DFT results

compound	space group	case	method	remark	result
β-silicon nitride	-	complex formed by the H interstitial and a C atom occupying a Si lattice site, net spin 0 μB at charge +1 and 1 μB at charge 0	DFT-HSE06	one charge is never the lowest (negative U); such values missed their lab check	E_rel (q = +1, from the q = 0 geometry) 1.20 eV; E_rel (q = 0, from the q = +1 geometry) 1.00 eV
alpha-quartz silica	P3221	complex formed by the H interstitial and a Mg atom occupying a Si lattice site, net spin 1 μB at charge -2 and 0 μB at charge -3	HISS	one charge is never the lowest (negative U); the pair isn't bound at some charges; an unsure charge correction; such values missed their lab check	E_rel (q = -2, from the q = -3 geometry) 3.47 eV; E_rel (q = -3, from the q = -2 geometry) 3.29 eV
monoclinic HfO2	P21/c	Be on Hf's site, net spin 0 μB at charge 0 and 1 μB at charge -1, in a metastable form at charge -1	DFT-HSE06	it has rearranged away from the named sites; the same atoms are lower as another defect; one charge is never the lowest (negative U); from an extrapolated curve; such values missed their lab check	E_rel (q = 0, from the q = -1 geometry) 3.04 eV
silicon-I	-	Ge interstitial, net spin 0 μB at charge +2 and 1 μB at charge +1	HISS	one charge is never the lowest (negative U); such values missed their lab check	E_rel (q = +2, from the q = +1 geometry) 0.32 eV; Huang–Rhys factor on the q = +2 potential energy surface, starting from the q = +1 structure 23; effective phonon frequency ħΩ for charge state +2 in the +2/+1 configuration coordinate diagram 14 meV; effective phonon frequency ħΩ for charge state +1 in the +2/+1 configuration coordinate diagram 12 meV; luminescence band width at 0 K for capture of a hole by the defect with charge +1 0.17 eV